First-principles data

We ran DFT-PBEsol on Mg in C2/m and found that its Voigt–Reuss–Hill shear modulus is 20.36 GPa, its VRH-averaged elastic modulus E is 51.75 GPa, its relative total energy (P63/mmc phase taken as zero) is -7.14 meV per atom, its ν$_{H}$ is 0.271, its longitudinal acoustic velocity (polycrystalline average) is 6.017 km s⁻¹ and its speed of sound (shear waves, polycrystal) is 3.372 km s⁻¹. Experimentally, Mg (P63/mmc) has a shear modulus of 17.4 GPa (300 K), a longitudinal speed of sound of 5.8 km/s (isotropic material) and a transverse speed of sound of 3050 m/s (mean value). Experimentally, Mg (hcp, P63/mmc) has a Poisson's ratio of 0.28. Experimentally, Mg (hexagonal, P63/mmc) has a Young's modulus of 45 GPa.
We ran PET-OMAD-S (machine-learned potential) on Br$_{8}$Ca$_{5}$Cl$_{2}$ in P4/n and found that its Voigt–Reuss–Hill shear modulus is 16.06 GPa, its VRH-averaged elastic modulus E is 41.34 GPa, its stiffness matrix element C11 is 61.81 GPa, its stiffness matrix element C12 is 24.08 GPa, its stiffness matrix element C13 is 18.38 GPa and its stiffness matrix element C33 is 49.02 GPa.
We ran PET-OMAD-S (machine-learned potential) on YLuGaN3 in P3m1 and found that its Voigt–Reuss–Hill shear modulus is 52.09 GPa, its VRH-averaged elastic modulus E is 142.5 GPa, its stiffness matrix element C11 is 289.0 GPa, its stiffness matrix element C12 is 151.6 GPa, its stiffness matrix element C13 is 107.8 GPa and its stiffness matrix element C33 is 304.1 GPa.
We ran MACE-MPA-0 (machine-learned potential) on CaCuNiP$_{2}$ in I$\bar{4}$m2 and found that its Voigt–Reuss–Hill shear modulus is 50.18 GPa, its VRH-averaged elastic modulus E is 126.6 GPa, its stiffness matrix element C11 is 187.1 GPa, its stiffness matrix element C12 is 32.29 GPa, its stiffness matrix element C13 is 57.08 GPa and its stiffness matrix element C33 is 131.4 GPa.